Computed values

Compound, Case, Theory, Remark, Adsorption energy (negative if bound) [eV]
CH3F on hydroxylated α-quartz SiO2(0001) with 9.7 geminal (Q2) silanols per nm², "coverage 0.70 × 10¹⁴ cm⁻², molecular state", HSE06-D3//r2SCAN+rVV10, the same calculation in r2SCAN+rVV10 missed its lab check, -0.23
CO(ads) on surface-fluorinated α-phase Al2O3(0001) with 15.3 bridging F per 100 Å², "coverage 0.73 × 10¹⁴ cm⁻², molecular state", HSE06-D3//r2SCAN+rVV10, not checked against measurements, -0.14